- methylated a-SiO<sub>2</sub> representing SiOCH, with surface densities of 2.8 nm⁻² for Si-CH<sub>3</sub> and 1.4 nm⁻² for OH, (dimethylamino)trimethylsilane adsorbed, 1.45 nm² surface unit cell: transition-state theory on r2SCAN+rVV10 (remark: not checked against measurements; one patch of a glass that a learned potential made; the slab may have a lower form) Arrhenius desorption activation energy of the intact molecule at 250 °C 0.74 eV, log₁₀ of the Arrhenius prefactor for desorption of the intact molecule, in s⁻¹, at 250 °C 18.2, log10 of the rate constant for non-dissociative desorption in s⁻¹ at 150 °C 9.3, log10 of the rate constant for non-dissociative desorption in s⁻¹ at 250 °C 11.0, log10 of the rate constant for non-dissociative desorption in s⁻¹ at 350 °C 12.2, log10 of the rate constant for non-dissociative desorption in s⁻¹ at 450 °C 13.0
- a-HfO<sub>2</sub> with an OH site density of 6.7 sites/nm², MoCl5 adsorbed on a full inhibitor layer of acetylacetone (enol) (bound by Hacac + OH* → C5H7O2* + H2O; 3.3 per nm²), less one molecule per cell,, 1.19 nm² surface unit cell: transition-state theory on rev-vdW-DF2//r2SCAN+rVV10 (remark: not checked against measurements; one patch of a glass that a learned potential made; with estimated vibrations) Arrhenius desorption activation energy of the intact molecule at 400 °C 0.57 eV, log10 of the rate constant for non-dissociative desorption in s⁻¹ at 250 °C 11.0, log10 of the rate constant for non-dissociative desorption in s⁻¹ at 400 °C 12.3, log10 of the rate constant for non-dissociative desorption in s⁻¹ at 550 °C 13.0